Br loss from VOBr₃⁺ to give VOBr₂⁺ in the gas phase / ωB97M-V//ωB97X-D3(BJ) (remark: not checked against measurements) / dissociation energy at 0 K: 1.61 eV
α-PbO₂-like TiO₂ with 1 Ti → Ca and 1 O vacancy per 8-formula-unit cell, lowest arrangement found, stress-free / HSE06 on r²SCAN+rVV10 geometries (remark: the same calculation in r2SCAN+rVV10 missed its lab check; the α-PbO2-type cell is partly reconstructed; these methods wrongly put other TiO2 phases below rutile; the α-PbO2-type cell's phonons weren't tested) / energy relative to the rutile phase: -31.2 meV per formula unit
diamond cubic elemental silicon [Fd3̄m], Oᵢ–Fᵢ pair, charge +1, C1 but nearly Cs symmetry / r2SCAN / mean distance from O to 2 Si neighbours (for the defect's O, 64-site cell, one k-point): 1.640 Å / bond length F-Si (the shortest at the defect, 64-site cell, one k-point): 1.720 Å / net spin moment: 0 μB
[TaO(OH)₃(H₂O)₂](aq) + HCO₃⁻(aq) + H⁺(aq) ⇌ [Ta(HCO₃)(OH)₄(H₂O)](aq) + H₂O, ligand, in any protonation state: carbonate / ωB97M-V/SMD//B3LYP-D4 with 12 explicit outer waters (remark: not checked against measurements, and ωB97M-V/SMD's mean absolute error on binding constants is 1.8 log units) / log10 of the equilibrium constant at 25 °C: 6.4 / standard Gibbs energy of reaction at 25 °C: -36.3 kJ/mol
Zr(NEtMe)4 adsorbed on hydroxylated α-Al2O3(0001), with 15.3 bridging OH per nm², coverage 0.73 per nm², intact / r²SCAN+rVV10 / deformation energy of the surface: 0.30 eV / deformation energy of the adsorbate: 0.96 eV / interaction energy of the deformed adsorbate and surface: -2.57 eV / nonlocal dispersion term of the adsorption energy: -1.06 eV
first transition state in the aqueous cleavage of the Si-O bond of Si(OH)3-OZr(OH)3 (a cluster model of a silicate of Zr) by OH⁻, 3 further explicit waters, etchant at 1 mol/L, associative path; at this point: Si-O forms / B3LYP-D4/C-PCM / Si-O distance (bond to the leaving group): 1.677 Å / magnitude of the imaginary frequency: 187 cm-1 / Si-O distance (forming bond): 2.273 Å / angle between the forming bond and the bond to the leaving group: 80 degrees
removal of a neutral SH fragment from WCl₅(SH)⁺ in vacuum to leave WCl₅⁺ / ωB97M-V//ωB97X-D3(BJ) (remark: not checked against measurements) / dissociation energy at 0 K: 0.82 eV
clean Pt(111), surface Pt atom (bonded to 9 Pt, and to O of the adsorbate; 0.1 Å above the adsorbate-free surface's top heavy atom; one of 3 alike) beside the adsorbed product of the step MoO2Cl2 → MoOCl2* + O*, coverage 0.94 per nm² / RPBE ΔSCF on r²SCAN+rVV10 geometries (remark: its lab check passed, but had no case like this; the program warned about the relaxation's electronic state; the product may have lower forms) / core-level Pt 4f7/2 binding energy (from the Fermi level, calibrated to one measured line): 71.24 eV / core-level Pt 4f7/2 binding-energy shift (relative to the substrate's own line): 0.18 eV
amorphous InGaZnO4 of low density (5.53 g/cm³), H atom (of a hydroxyl; nearest O at 0.964 and 2.44 Å; its O has Ga at 2.12 Å (which has 5 O), In at 2.23 Å (6 O), In at 2.27 Å (5 O)) at interstitial H (charge +1; as a hydroxyl; nearest metals In at 2.6 Å, Ga at 2.6 Å, In at 3.0 Å, Ga at 3.0 Å and Zn at 3.5 Å) / HSE06 on r²SCAN geometries (remark: such values missed their lab check, which had only other elements; a learned potential made the glass; includes a lasting rearrangement of the glass) / quadrupole coupling C_Q of ²H: 0.310 MHz / field-gradient asymmetry η: 0.03
Si–N bond cleavage by aqueous OH⁻ in the silicon nitride cluster model Si(NH₂)₂(OH)-NHSiH₃, 1 further explicit water, etchant at 1 mol/L, associative path / LC-ωPBE-D3(BJ)/SMD//B3LYP-D4 (remark: this method missed its lab check; with so few waters the separated reactants lie too high, so the etchant seems too reactive) / Gibbs energy of the reactant complex relative to the separated reactants (25 °C): -3.1 kJ/mol / Gibbs energy of the first transition state relative to the separated reactants (Si-O forms, 25 °C): 48.0 kJ/mol / Gibbs energy of the intermediate relative to the separated reactants (adduct, 25 °C): 18.3 kJ/mol / Gibbs energy of the second transition state relative to the separated reactants (Si-N breaks and 2 H transfers, 25 °C): 44.3 kJ/mol / Gibbs energy of the product complex relative to the separated reactants (25 °C): -24.5 kJ/mol
amorphous In-Ga-Zn oxide (In:Ga:Zn = 3:1:1), In atom (bonded to 5 O; 3.64 Å from the defect) at interstitial H (charge -1; as a hydroxyl; nearest metals In at 2.7 Å, In at 2.7 Å, In at 3.0 Å, In at 3.3 Å and In at 3.5 Å) / LAK on r²SCAN geometries (remark: such values missed their lab check, which had only other elements; a learned potential made the glass; it may ionize in a larger cell; metals trap two of the electrons, and in HSE06 such forms are almost never as stable as charge +1) / quadrupole coupling C_Q of ¹¹⁵In: 256 MHz
P42/nmc tetragonal HfO₂, Sc on 6.25% of cation sites, compensating O vacancies on 1.56% of O sites, clamped to the polar phase's (111) plane at +3% biaxial strain, in its own lowest orientation, one quasi-random Hf30Sc2O63 cell / PBEsol (remark: the same calculation in r2SCAN+rVV10 missed its lab check; the tetragonal cell is distorted, and is tetragonal only on average) / mean static permittivity (at fixed strain): 28.6 / static permittivity normal to the film (at fixed strain, with its fourfold axis at about 55° to the film's normal): 22.7 / lowest principal static permittivity (at fixed strain): 19.0 / middle principal static permittivity (at fixed strain): 25.2 / highest principal static permittivity (at fixed strain): 41.6